melt-quenched amorphous InGaZnO4 (quench rate 3 K/ps), O atom (bonded to 2 In, 1 Ga and 1 Zn at 1.85 to 2.51 Å), pristine, quenched model 3 / r2SCAN (remark: such values missed their lab check; a learned potential made the glass; the sign means little, as η is near 1) / quadrupole coupling C_Q of ¹⁷O 3.73 MHz / field-gradient asymmetry η 0.98
amorphous In-Ga-Zn oxide (In:Ga:Zn = 3:1:2), O atom (bonded to 3 In and 1 Zn at 1.92 to 2.25 Å), defect-free, quenched sample 6 / r²SCAN with semicore states (remark: such values missed their lab check; a learned potential made the glass) / quadrupole coupling C_Q of ¹⁷O -1.96 MHz
amorphous GaZnO_x (Ga/Zn = 1/2), O atom (bonded to 4 Zn at 1.91 to 2.15 Å), pristine, quenched model 2 / r²SCAN with semicore states (remark: such values missed their lab check; a learned potential made the glass) / quadrupole coupling C_Q of ¹⁷O 3.80 MHz
amorphous In-Ga-Zn oxide (In:Ga:Zn = 10:1:1), O atom (bonded to 4 In; 3.42 Å from the defect) at an O vacancy holding one H (charge -1; as H on metal; the missing O was bonded to 3 In; nearest metals In at 2.1 Å, In at 2.2 Å, In at 2.4 Å, Ga at 2.9 Å and In at 3.5 Å) / HSE06 on r²SCAN geometries (remark: such values missed their lab check; a learned potential made the glass; it may ionize in a larger cell; metals trap two of the electrons, and in HSE06 such forms are almost never as stable as charge +1; includes a lasting rearrangement of the glass) / quadrupole coupling C_Q of ¹⁷O 2.30 MHz
amorphous In-Ga-Zn-O (In:Ga:Zn = 2:1:2), O atom (bonded to 1 In, 1 Ga and 1 Zn; 3.31 Å from the defect) at an O vacancy holding one H (charge +1; as H on metal; the missing O was bonded to 1 In, 1 Ga and 2 Zn; nearest metals Zn at 2.0 Å, Zn at 2.0 Å, Ga at 2.2 Å, In at 2.9 Å and Zn at 3.1 Å) / r2SCAN (remark: such values missed their lab check; a learned potential made the glass; includes a lasting rearrangement of the glass; the sign means little, as η is near 1) / quadrupole coupling C_Q of ¹⁷O 4.21 MHz / field-gradient asymmetry η 0.92
amorphous In-Ga-Zn-O (In:Ga:Zn = 1:3:6), O atom (bonded to 1 In, 2 Ga and 1 Zn at 1.84 to 2.37 Å), pristine, quenched model 3 / LAK on r²SCAN geometries (remark: such values missed their lab check; a learned potential made the glass) / quadrupole coupling C_Q of ¹⁷O 3.08 MHz
amorphous In-Ga-Zn-O (In:Ga:Zn = 1:2:1), O atom (bonded to 1 Ga and 2 Zn; 3.55 Å from the defect) at interstitial H (charge +1; as a hydroxyl; nearest metals Zn at 2.4 Å, In at 2.6 Å, In at 2.6 Å, Ga at 2.9 Å and Ga at 3.0 Å) / r2SCAN (remark: such values missed their lab check; a learned potential made the glass) / quadrupole coupling C_Q of ¹⁷O 5.21 MHz / field-gradient asymmetry η 0.18
amorphous InGaO_x (In/Ga = 1/1), O atom (of a hydroxyl; neighbours Ga at 1.96 Å (which has 5 O), In at 2.09 Å (6 O); H at 1.008 Å; 1.01 Å from the defect) at interstitial H (charge +1; as a hydroxyl; nearest metals Ga at 2.5 Å, Ga at 2.7 Å, In at 2.7 Å, In at 2.7 Å and Ga at 2.8 Å) / r2SCAN (remark: such values missed their lab check; a learned potential made the glass; the sign means little, as η is near 1) / quadrupole coupling C_Q of ¹⁷O -4.60 MHz / field-gradient asymmetry η 0.97